First-principles data

Q: What does GFN1-xTB (tight binding) give for W2Mo2S3Se5 (space group Pm)?
A: The calculated VBM–CBM gap is 1.28 eV.